First-principles data

The reaction P-O + CH3OH → P-OCH3 + H-O of one molecule with one P-O bond in B/P co-doped amorphous silica (3 B and 2 P per 14 Si, Si28B6P4O75 supercell) (1.56 Å P–O bond, the one site taken for a low TS, attacked P neighbours 4 O, leaving O neighbours 1 P and 1 Si, 147° to the bond, FS) was studied in r2SCAN+rVV10 (remark: the glass is a bond-switching model), where its d(P–O) between the attacked and leaving atoms equals 3.20 Å, its distance from the molecule-derived O to the attacked P site equals 1.55 Å, its d(O_molecule–H_transferred) equals 3.82 Å and its interatomic distance between the departing O and the migrating H equals 0.99 Å.